Simulation summary

1. otherwise hydrogen-terminated Si(001) 2x1 surface, reaction NH3(g) → NH2* + H* (dissociative adsorption) at the two atoms of one dimer (bare Si and bare Si), 2.36 nm² cell: r2SCAN+rVV10 transition-state interatomic distance of the N–Si bond made in the reaction 1.85 Å, transition-state interatomic distance of the H–Si bond made in the reaction 1.83 Å, TS bond length of the N–H bond that is cleaved 1.41 Å, lower bound on the TS imaginary frequency 1387 1/cm
2. a-Si$_3$N$_4$ slab terminated by NH$_2$ (4.3 nm⁻²) and NH (4.3 nm⁻²), reaction NMe3 → C3H9N* (in which the surface's N-Si bond parts; NMe3 = trimethylamine), 1.16 nm² cell: r2SCAN+rVV10 (remark: one patch of a glass that a learned potential made; the slab has a lower form) d$_{TS}$(N–Si) of the bond formed in the reaction 2.30 Å, d$_{TS}$(N–Si) of the bond cleaved in the reaction 2.61 Å, lower limit of the transition-state imaginary frequency 170 1/cm, ZPE correction to E$_{TS}$ (reference: separated reactants) 0.08 eV